Compound; Symmetry; Case; Theory; Remark; Result
Ti₂RuB₂; P4/mbm; (100) face, 8.7 Å thin film; HISS; -; density of states within about 0.2 eV of the Fermi level 0.419 states/eV per atom
Ir2NiGe4; -; (001) film, about 11 Å thick (on the ordered crystal's own axes); PBEsol; -; density of states within about 0.2 eV of the Fermi level 0.514 states/eV per atom
Hf₃NbAl₂; P3̄m1; -; SCAN+rVV10; -; density of states within about 0.2 eV of the Fermi level 0.848 states/eV per atom
Mn₃Ga₂Al₂; -; slab cut parallel to the (100) plane, ≈8-Å-thick layer with the outermost Al substituted by Tl, indices in the ordered crystal's lattice basis; HSE06; -; "density of states within about 0.2 eV of the Fermi level 0.355 states/eV per atom; spin polarisation near the Fermi level -43.69 %; largest spin moment on one atom 3.957 μB"
IrRh2Pt; R-3m; (11-20) surface, 8.1 Å film; MS0; -; density of states within about 0.2 eV of the Fermi level 1.411 states/eV per atom
Mn2FeGa; Fm-3m; (110) surface, 6.1 Å film; SOGGA; -; "density of states within about 0.2 eV of the Fermi level 1.062 states/eV per atom; spin polarisation near the Fermi level 9.71 %; largest spin moment on one atom 3.253 μB"
Sc₃PdO; -; slab cut parallel to the (100) plane, approximately 9 Å thick, indexed in the unit cell of the ordered structure; r2SCAN; -; density of states within about 0.2 eV of the Fermi level 0.829 states/eV per atom
ZrNbCGe; P3̄m1; -; SCAN+rVV10; -; density of states within about 0.2 eV of the Fermi level 0.370 states/eV per atom
Zr₂WSi₂; P4/mbm; (100) face, 10.0 Å thin film; HSE06; -; density of states within about 0.2 eV of the Fermi level 0.641 states/eV per atom
Hf₅In₂; C2/m; (100) face, 12.6 Å thin film; r2SCAN; -; density of states within about 0.2 eV of the Fermi level 0.968 states/eV per atom
Fe₃Si₄; C2/m; -; r2SCAN+rVV10; -; "density of states within about 0.2 eV of the Fermi level 0.442 states/eV per atom; spin polarisation near the Fermi level -21.56 %; largest spin moment on one atom 1.934 μB"
TaWMo₂; P4/mmm; (110) face, 6.7 Å thin film; r2SCAN+SOC; doubtful; density of states within about 0.2 eV of the Fermi level 0.969 states/eV per atom